formula  system  functional  remark  nitrogen 1s initial-state chemical shift in binding energy, referenced to the perfect lattice and averaged over the 3 atoms in the lower-valued of 2 distinct sets lying 2.2 Å from the centre of the defect [eV]  nitrogen 1s initial-state chemical shift in binding energy, referenced to the perfect lattice and averaged over the 3 atoms in the higher-valued of 2 distinct sets lying 2.2 Å from the centre of the defect [eV]
wurtzite gallium mononitride  Rh at an interstitial site (Rhᵢ), charge +3  r2SCAN  such values missed their lab check  1.95  2.07